Calculated properties

r²SCAN + Boltzmann transport with a constant relaxation time run on AlB2-type MgB₂ (#191), r2SCAN structure (remark: this method missed its lab check on Hall coefficients for a constant mean free path) finished: ordinary weak-field Hall coefficient at 295 K (negative if electron-like) (field along a) = -0.696 ×10⁻¹⁰ m³/C, ordinary weak-field Hall coefficient at 295 K (negative if electron-like) (field along c) = 2.26 ×10⁻¹⁰ m³/C, ordinary weak-field Hall coefficient at 295 K (negative if electron-like) (averaged over directions) = 0.288 ×10⁻¹⁰ m³/C
PBEsol + Boltzmann transport with a constant relaxation time run on orthorhombic GaPdY (#62), r2SCAN structure, axes b < a < c (remark: the same calculation in r2SCAN missed its lab check on Hall coefficients for a constant mean free path) finished: ordinary weak-field Hall coefficient at 295 K (negative if electron-like) (field along a) = -1.33 ×10⁻¹⁰ m³/C, ordinary weak-field Hall coefficient at 295 K (negative if electron-like) (field along b) = -2.86 ×10⁻¹⁰ m³/C, ordinary weak-field Hall coefficient at 295 K (negative if electron-like) (field along c) = -0.480 ×10⁻¹⁰ m³/C, ordinary weak-field Hall coefficient at 295 K (negative if electron-like) (averaged over directions) = -1.55 ×10⁻¹⁰ m³/C
LAK + Boltzmann transport with a constant mean free path run on hexagonal Rh₃Y (#194), r2SCAN structure (remark: the same calculation in r2SCAN missed its lab check) finished: ordinary weak-field Hall coefficient at 295 K (negative if electron-like) (field along a) = -1.02 ×10⁻¹⁰ m³/C, ordinary weak-field Hall coefficient at 295 K (negative if electron-like) (field along c) = 2.70 ×10⁻¹⁰ m³/C, ordinary weak-field Hall coefficient at 295 K (negative if electron-like) (averaged over directions) = 0.216 ×10⁻¹⁰ m³/C
r²SCAN + SOC + Boltzmann transport with a constant mean free path run on hexagonal Ir₃Y₅ (#193), r2SCAN structure (remark: the same calculation in r2SCAN missed its lab check; the structure isn't fully relaxed; the mean Hall coefficient's sign depends on the scattering that is assumed) finished: ordinary weak-field Hall coefficient at 295 K (negative if electron-like) (field along a) = 3.75 ×10⁻¹⁰ m³/C, ordinary weak-field Hall coefficient at 295 K (negative if electron-like) (field along c) = 7.96 ×10⁻¹⁰ m³/C, ordinary weak-field Hall coefficient at 295 K (negative if electron-like) (averaged over directions) = 5.16 ×10⁻¹⁰ m³/C
LAK + Boltzmann transport with a constant mean free path run on orthorhombic CoScB₄ (#55), r2SCAN structure, axes c < a < b (remark: the same calculation in r2SCAN missed its lab check; the mean Hall coefficient's sign depends on the scattering that is assumed) finished: ordinary weak-field Hall coefficient at 295 K (negative if electron-like) (field along a) = -1.44 ×10⁻¹⁰ m³/C, ordinary weak-field Hall coefficient at 295 K (negative if electron-like) (field along b) = 2.80 ×10⁻¹⁰ m³/C, ordinary weak-field Hall coefficient at 295 K (negative if electron-like) (field along c) = -4.99 ×10⁻¹⁰ m³/C, ordinary weak-field Hall coefficient at 295 K (negative if electron-like) (averaged over directions) = -1.21 ×10⁻¹⁰ m³/C
PBEsol + Boltzmann transport with a constant relaxation time run on monoclinic Ir₂Lu₅ (#15), r2SCAN structure, axes b < c < a (remark: the same calculation in r2SCAN missed its lab check on Hall coefficients for a constant mean free path) finished: ordinary weak-field Hall coefficient at 295 K (negative if electron-like) (averaged over directions) = -5.76 ×10⁻¹⁰ m³/C
RPBE + Boltzmann transport with electron-phonon scattering run on AuCu3-type Sn₃La (remark: the same calculation in r2SCAN missed its lab check on Hall coefficients for a constant mean free path; may not be converged) finished: ordinary weak-field Hall coefficient at 295 K (negative if electron-like) = -0.050 ×10⁻¹⁰ m³/C, phonon-limited Hall mobility at 295 K = 0.21 cm²/(V s)
LAK + Boltzmann transport with a constant relaxation time run on cubic Mo (#229), r2SCAN structure (remark: the same calculation in r2SCAN missed its lab check on Hall coefficients for a constant mean free path; the mean Hall coefficient's sign depends on the scattering that is assumed) finished: ordinary weak-field Hall coefficient at 295 K (negative if electron-like) = 0.836 ×10⁻¹⁰ m³/C
r²SCAN + SOC + Boltzmann transport with a constant relaxation time run on hexagonal PbAgY (#189), r2SCAN structure (remark: the same calculation in r2SCAN missed its lab check on Hall coefficients for a constant mean free path; so anisotropic that a polycrystal's value can lie far from the mean) finished: ordinary weak-field Hall coefficient at 295 K (negative if electron-like) (field along a) = -20.9 ×10⁻¹⁰ m³/C, ordinary weak-field Hall coefficient at 295 K (negative if electron-like) (field along c) = 108 ×10⁻¹⁰ m³/C, ordinary weak-field Hall coefficient at 295 K (negative if electron-like) (averaged over directions) = 22.2 ×10⁻¹⁰ m³/C
HSE06 + Boltzmann transport with a constant mean free path run on orthorhombic ZrSi₂ (#63), r2SCAN structure, axes c < a < b (remark: the same calculation in r2SCAN missed its lab check; a component's sign depends on the scattering that is assumed; so anisotropic that a polycrystal's value can lie far from the mean) finished: ordinary weak-field Hall coefficient at 295 K (negative if electron-like) (field along a) = -18.4 ×10⁻¹⁰ m³/C, ordinary weak-field Hall coefficient at 295 K (negative if electron-like) (field along b) = -5.31 ×10⁻¹⁰ m³/C, ordinary weak-field Hall coefficient at 295 K (negative if electron-like) (field along c) = -20.3 ×10⁻¹⁰ m³/C, ordinary weak-field Hall coefficient at 295 K (negative if electron-like) (averaged over directions) = -14.7 ×10⁻¹⁰ m³/C
PBEsol + Boltzmann transport with a constant relaxation time run on tetragonal SnNi₂Sc₂ (#127), r2SCAN structure (remark: the same calculation in r2SCAN missed its lab check on Hall coefficients for a constant mean free path; the mean Hall coefficient's sign depends on the scattering that is assumed; so anisotropic that a polycrystal's value can lie far from the mean) finished: ordinary weak-field Hall coefficient at 295 K (negative if electron-like) (field along a) = 1.75 ×10⁻¹⁰ m³/C, ordinary weak-field Hall coefficient at 295 K (negative if electron-like) (field along c) = -0.930 ×10⁻¹⁰ m³/C, ordinary weak-field Hall coefficient at 295 K (negative if electron-like) (averaged over directions) = 0.856 ×10⁻¹⁰ m³/C
HSE06 + Boltzmann transport with a constant mean free path run on Pt3Tl2 (P63/mmc), r2SCAN structure (remark: the same calculation in r2SCAN missed its lab check; the mean Hall coefficient's sign depends on the scattering that is assumed) finished: ordinary weak-field Hall coefficient at 295 K (negative if electron-like) (field along a) = -34.8 ×10⁻¹⁰ m³/C, ordinary weak-field Hall coefficient at 295 K (negative if electron-like) (field along c) = 74.5 ×10⁻¹⁰ m³/C, ordinary weak-field Hall coefficient at 295 K (negative if electron-like) (averaged over directions) = 1.65 ×10⁻¹⁰ m³/C
HSE06 + Boltzmann transport with a constant relaxation time run on tetragonal Ni₄YP₂ (#136), r2SCAN structure (remark: the same calculation in r2SCAN missed its lab check on Hall coefficients for a constant mean free path) finished: ordinary weak-field Hall coefficient at 295 K (negative if electron-like) (field along a) = 3.49 ×10⁻¹⁰ m³/C, ordinary weak-field Hall coefficient at 295 K (negative if electron-like) (field along c) = 7.96 ×10⁻¹⁰ m³/C, ordinary weak-field Hall coefficient at 295 K (negative if electron-like) (averaged over directions) = 4.98 ×10⁻¹⁰ m³/C
HSE06 + Boltzmann transport with a constant relaxation time run on hexagonal NiLuP (#194), r2SCAN structure (remark: the same calculation in r2SCAN missed its lab check on Hall coefficients for a constant mean free path) finished: ordinary weak-field Hall coefficient at 295 K (negative if electron-like) (field along a) = -1.24 ×10⁻¹⁰ m³/C, ordinary weak-field Hall coefficient at 295 K (negative if electron-like) (field along c) = 11.3 ×10⁻¹⁰ m³/C, ordinary weak-field Hall coefficient at 295 K (negative if electron-like) (averaged over directions) = 2.95 ×10⁻¹⁰ m³/C
HSE06 + Boltzmann transport with a constant relaxation time run on ZrTe (P-6m2), r2SCAN structure (remark: the same calculation in r2SCAN missed its lab check on Hall coefficients for a constant mean free path; its Fermi surface is small, so slight doping could change this greatly; a component's sign depends on the scattering that is assumed) finished: ordinary weak-field Hall coefficient at 295 K (negative if electron-like) (field along a) = 384 ×10⁻¹⁰ m³/C, ordinary weak-field Hall coefficient at 295 K (negative if electron-like) (field along c) = 212 ×10⁻¹⁰ m³/C, ordinary weak-field Hall coefficient at 295 K (negative if electron-like) (averaged over directions) = 327 ×10⁻¹⁰ m³/C
LAK + Boltzmann transport with a constant mean free path run on ScZn12 (I4/mmm), r2SCAN structure (remark: the same calculation in r2SCAN missed its lab check; the mean Hall coefficient's sign depends on the scattering that is assumed) finished: ordinary weak-field Hall coefficient at 295 K (negative if electron-like) (field along a) = -0.979 ×10⁻¹⁰ m³/C, ordinary weak-field Hall coefficient at 295 K (negative if electron-like) (field along c) = 4.25 ×10⁻¹⁰ m³/C, ordinary weak-field Hall coefficient at 295 K (negative if electron-like) (averaged over directions) = 0.766 ×10⁻¹⁰ m³/C
r²SCAN + SOC + Boltzmann transport with a constant relaxation time run on tetragonal Nb₅Sb₄ (#87), r2SCAN structure (remark: the same calculation in r2SCAN missed its lab check on Hall coefficients for a constant mean free path) finished: ordinary weak-field Hall coefficient at 295 K (negative if electron-like) (field along a) = -4.13 ×10⁻¹⁰ m³/C, ordinary weak-field Hall coefficient at 295 K (negative if electron-like) (field along c) = -14.1 ×10⁻¹⁰ m³/C, ordinary weak-field Hall coefficient at 295 K (negative if electron-like) (averaged over directions) = -7.44 ×10⁻¹⁰ m³/C
HSE06 + Boltzmann transport with a constant relaxation time run on NiCuSb2 (P-3m1), r2SCAN structure (remark: the same calculation in r2SCAN missed its lab check on Hall coefficients for a constant mean free path; the mean Hall coefficient's sign depends on the scattering that is assumed) finished: ordinary weak-field Hall coefficient at 295 K (negative if electron-like) (field along a) = 0.017 ×10⁻¹⁰ m³/C, ordinary weak-field Hall coefficient at 295 K (negative if electron-like) (field along c) = 0.830 ×10⁻¹⁰ m³/C, ordinary weak-field Hall coefficient at 295 K (negative if electron-like) (averaged over directions) = 0.288 ×10⁻¹⁰ m³/C
PBEsol + Boltzmann transport with a constant relaxation time run on B2 PdLu, r2SCAN structure (remark: the same calculation in r2SCAN missed its lab check on Hall coefficients for a constant mean free path) finished: ordinary weak-field Hall coefficient at 295 K (negative if electron-like) = -0.787 ×10⁻¹⁰ m³/C
r²SCAN + SOC + Boltzmann transport with a constant relaxation time run on orthorhombic Ni₃Hf₂Si₄ (#64), r2SCAN structure, axes a < c < b (remark: the same calculation in r2SCAN missed its lab check on Hall coefficients for a constant mean free path; a component's sign depends on the scattering that is assumed; so anisotropic that a polycrystal's value can lie far from the mean) finished: ordinary weak-field Hall coefficient at 295 K (negative if electron-like) (field along a) = 14.5 ×10⁻¹⁰ m³/C, ordinary weak-field Hall coefficient at 295 K (negative if electron-like) (field along b) = 2.86 ×10⁻¹⁰ m³/C, ordinary weak-field Hall coefficient at 295 K (negative if electron-like) (field along c) = 1.51 ×10⁻¹⁰ m³/C, ordinary weak-field Hall coefficient at 295 K (negative if electron-like) (averaged over directions) = 6.29 ×10⁻¹⁰ m³/C
HSE06 + Boltzmann transport with a constant relaxation time run on tetragonal Hf₃Si₂ (#127), r2SCAN structure (remark: the same calculation in r2SCAN missed its lab check on Hall coefficients for a constant mean free path; a component's sign depends on the scattering that is assumed) finished: ordinary weak-field Hall coefficient at 295 K (negative if electron-like) (field along a) = -1.16 ×10⁻¹⁰ m³/C, ordinary weak-field Hall coefficient at 295 K (negative if electron-like) (field along c) = 3.35 ×10⁻¹⁰ m³/C, ordinary weak-field Hall coefficient at 295 K (negative if electron-like) (averaged over directions) = 0.346 ×10⁻¹⁰ m³/C
r²SCAN + SOC + Boltzmann transport with a constant relaxation time run on LaAuGe (P63mc), r2SCAN structure (remark: the same calculation in r2SCAN missed its lab check on Hall coefficients for a constant mean free path; the mean Hall coefficient's sign depends on the scattering that is assumed; so anisotropic that a polycrystal's value can lie far from the mean) finished: ordinary weak-field Hall coefficient at 295 K (negative if electron-like) (field along a) = 66.6 ×10⁻¹⁰ m³/C, ordinary weak-field Hall coefficient at 295 K (negative if electron-like) (field along c) = 87.3 ×10⁻¹⁰ m³/C, ordinary weak-field Hall coefficient at 295 K (negative if electron-like) (averaged over directions) = 73.5 ×10⁻¹⁰ m³/C
r²SCAN + Boltzmann transport with a constant mean free path run on B2 BePd, r2SCAN structure (remark: this method missed its lab check; the lattice has imaginary phonons at 295 K in one or more functionals; the mean Hall coefficient's sign depends on the scattering that is assumed) finished: ordinary weak-field Hall coefficient at 295 K (negative if electron-like) = -0.744 ×10⁻¹⁰ m³/C
PBEsol + Boltzmann transport with a constant mean free path run on padmaite (PdBiSe), r2SCAN structure (remark: the same calculation in r2SCAN missed its lab check; the mean Hall coefficient's sign depends on the scattering that is assumed) finished: ordinary weak-field Hall coefficient at 295 K (negative if electron-like) = 6.79 ×10⁻¹⁰ m³/C
r²SCAN + SOC + Boltzmann transport with a constant relaxation time run on B2 HfRu (Pm-3m), r2SCAN structure (remark: the same calculation in r2SCAN missed its lab check on Hall coefficients for a constant mean free path) finished: ordinary weak-field Hall coefficient at 295 K (negative if electron-like) = 4.09 ×10⁻¹⁰ m³/C
PBEsol + Boltzmann transport with a constant relaxation time run on θ-Ga₂Cu, r2SCAN structure (remark: the same calculation in r2SCAN missed its lab check on Hall coefficients for a constant mean free path; a component's sign depends on the scattering that is assumed) finished: ordinary weak-field Hall coefficient at 295 K (negative if electron-like) (field along a) = -0.352 ×10⁻¹⁰ m³/C, ordinary weak-field Hall coefficient at 295 K (negative if electron-like) (field along c) = 0.050 ×10⁻¹⁰ m³/C, ordinary weak-field Hall coefficient at 295 K (negative if electron-like) (averaged over directions) = -0.218 ×10⁻¹⁰ m³/C
PBEsol + Boltzmann transport with a constant mean free path run on tetragonal ZnIr₂B₂ (#139), r2SCAN structure (remark: the same calculation in r2SCAN missed its lab check; so anisotropic that a polycrystal's value can lie far from the mean) finished: ordinary weak-field Hall coefficient at 295 K (negative if electron-like) (field along a) = 11.2 ×10⁻¹⁰ m³/C, ordinary weak-field Hall coefficient at 295 K (negative if electron-like) (field along c) = -4.24 ×10⁻¹⁰ m³/C, ordinary weak-field Hall coefficient at 295 K (negative if electron-like) (averaged over directions) = 6.03 ×10⁻¹⁰ m³/C
HSE06 + Boltzmann transport with a constant mean free path run on NbReSi (Ima2), r2SCAN structure, axes c < a < b (remark: the same calculation in r2SCAN missed its lab check; the mean Hall coefficient's sign depends on the scattering that is assumed) finished: ordinary weak-field Hall coefficient at 295 K (negative if electron-like) (field along a) = 7.46 ×10⁻¹⁰ m³/C, ordinary weak-field Hall coefficient at 295 K (negative if electron-like) (field along b) = -14.2 ×10⁻¹⁰ m³/C, ordinary weak-field Hall coefficient at 295 K (negative if electron-like) (field along c) = 3.81 ×10⁻¹⁰ m³/C, ordinary weak-field Hall coefficient at 295 K (negative if electron-like) (averaged over directions) = -0.961 ×10⁻¹⁰ m³/C
PBEsol + Boltzmann transport with a constant relaxation time run on tetragonal Ru₂SrGe₂ (#139), r2SCAN structure (remark: the same calculation in r2SCAN missed its lab check on Hall coefficients for a constant mean free path; the mean Hall coefficient's sign depends on the scattering that is assumed) finished: ordinary weak-field Hall coefficient at 295 K (negative if electron-like) (field along a) = -4.84 ×10⁻¹⁰ m³/C, ordinary weak-field Hall coefficient at 295 K (negative if electron-like) (field along c) = 12.1 ×10⁻¹⁰ m³/C, ordinary weak-field Hall coefficient at 295 K (negative if electron-like) (averaged over directions) = 0.802 ×10⁻¹⁰ m³/C
HSE06 + Boltzmann transport with a constant relaxation time run on trigonal PdTe₂ (#164), r2SCAN structure (remark: the same calculation in r2SCAN missed its lab check on Hall coefficients for a constant mean free path; without dispersion, so weakly bound layers or chains may lie too far apart) finished: ordinary weak-field Hall coefficient at 295 K (negative if electron-like) (field along a) = -3.36 ×10⁻¹⁰ m³/C, ordinary weak-field Hall coefficient at 295 K (negative if electron-like) (field along c) = -4.05 ×10⁻¹⁰ m³/C, ordinary weak-field Hall coefficient at 295 K (negative if electron-like) (averaged over directions) = -3.59 ×10⁻¹⁰ m³/C
r²SCAN + SOC + Boltzmann transport with a constant relaxation time run on hexagonal Ni₂La₂I (#187), r2SCAN structure (remark: the same calculation in r2SCAN missed its lab check on Hall coefficients for a constant mean free path; without dispersion, so weakly bound layers or chains may lie too far apart; the mean Hall coefficient's sign depends on the scattering that is assumed; so anisotropic that a polycrystal's value can lie far from the mean) finished: ordinary weak-field Hall coefficient at 295 K (negative if electron-like) (field along a) = -2.63 ×10⁻¹⁰ m³/C, ordinary weak-field Hall coefficient at 295 K (negative if electron-like) (field along c) = 6.11 ×10⁻¹⁰ m³/C, ordinary weak-field Hall coefficient at 295 K (negative if electron-like) (averaged over directions) = 0.285 ×10⁻¹⁰ m³/C
r²SCAN + SOC + Boltzmann transport with a constant mean free path run on YAg2 (I4/mmm), r2SCAN structure (remark: the same calculation in r2SCAN missed its lab check) finished: ordinary weak-field Hall coefficient at 295 K (negative if electron-like) (field along a) = -3.03 ×10⁻¹⁰ m³/C, ordinary weak-field Hall coefficient at 295 K (negative if electron-like) (field along c) = 3.32 ×10⁻¹⁰ m³/C, ordinary weak-field Hall coefficient at 295 K (negative if electron-like) (averaged over directions) = -0.913 ×10⁻¹⁰ m³/C